Computed values

PBEsol gives anti-site disordering in orthorhombic rhodium silicide (RhSi) (Pnma) (long-range order parameter S = 0.90, with 1 fully ordered and 0 fully disordered) (remark: a cell changed shape, which a film might not allow) a minimum interatomic distance r_min for Rh-Rh pairs of 2.49 Å, a d_min(Rh–Si) of 2.22 Å and a minimum interatomic distance r_min for Si-Si pairs of 2.37 Å.